Calculated properties

r2SCAN with semicore states run on underdense amorphous InGaZnO4 of density 4.75 g/cm³, Zn atom (bonded to 4 O at 1.98 to 2.10 Å), sample 7, generated by quenching, no defect introduced (remark: such values missed their lab check; a learned potential made the glass) finished: C_Q(⁶⁷Zn) = 13.7 MHz
transition-state theory on optB88-vdW//r2SCAN+rVV10 run on methylated amorphous SiO2 with 2.8 Si-CH3/nm² and 1.4 OH/nm² (model of SiOCH), reaction CoCp(CO)2 → Co(C5H5)(CO)* + CO (CoCp(CO)2 = dicarbonyl(cyclopentadienyl)cobalt) at a full inhibitor layer of bis(dimethylamino)dimethylsilane (bound by SiMe2(NMe2)2 + H* → SiC4H12N* + C2H7N; 0.7 per nm²), 1.45 nm² supercell, gas pressure 10 Pa (remark: not checked against measurements; one patch of a glass that a learned potential made; the slab may have a lower form; with estimated vibrations) finished: log10 of the net turnover frequency in s⁻¹ at 150 °C, neglecting competing reactions = -21.5, log10 of the net turnover frequency in s⁻¹ at 250 °C, neglecting competing reactions = -17.5, log10 of the net turnover frequency in s⁻¹ at 350 °C, neglecting competing reactions = -14.8